compound & system & method & remark & H binding energy for a Fermi level at the top of the Si valence band, measured from interstitial H lying 8.6 Å into the Si (positive means bound) [eV] & binding energy relative to interstitial H at a depth of 8.6 Å in the Si (positive if bound) with the Fermi level at Si midgap [eV] & energy released on capture of an interstitial H atom from 8.6 Å inside the Si (EC − EF = 0 in Si) [eV] \\
\hline
N on Si's site with added H near the interface of nitrided SiO2 on Si(001) & 4.2 angstroms inside the silicon from interface 1 & r²SCAN & one site in one model; not checked against measurements & 1.92 & 2.30 & 2.23 \\